Calculated properties

Crystal & System & Method & Shortest Ge-Ru distance from the solute [Å] & net Bader charge of the Ge solute [e] & Atomic volume of the Ge solute (Voronoi) [Å3] \\
\hline
Ge at the (10-11)[1-210] symmetric tilt grain boundary in hcp Ru & most stable site, one solute atom per 0.66 nm² & r2SCAN & 2.54 & 0.17 & 13.3 \\